Computed values

Within r2SCAN meta-GGA, monoclinic F₇NbSr (P2₁/m, #11) is found to have an rms atomic displacement of strontium per Cartesian direction at 0 K of 0.042 Å, an rms atomic displacement of niobium per Cartesian direction at 0 K of 0.035 Å and an rms atomic displacement of fluorine per Cartesian direction at 0 K of 0.066 Å.